First-principles data

| crystal | system | functional | remark | quadrupole coupling C_Q of ¹⁷O [MHz] | field-gradient asymmetry η |
|---|---|---|---|---|---|
| amorphous InGaZnO₄ (a-InGaZnO₄) | O atom (bonded to 1 In, 1 Ga and 1 Zn; 3.33 Å from the defect) at interstitial H (charge -1; as a hydroxyl; nearest metals Ga at 2.3 Å, Ga at 2.5 Å, Zn at 2.8 Å, In at 2.9 Å and In at 3.0 Å) | DFT-r2SCAN | such values missed their lab check; a learned potential made the glass; it may ionize in a larger cell; metals trap two of the electrons, and in HSE06 such forms are almost never as stable as charge +1; includes a lasting rearrangement of the glass | 5.47 | 0.50 |